Computed values

1. MnCoN (Pnma): PBEsol net magnetic moment μ 0.95 Bohr magnetons per atom
2. orthorhombic CaVO3 (Pnma): PBE+U net magnetic moment μ 0.00 Bohr magnetons per atom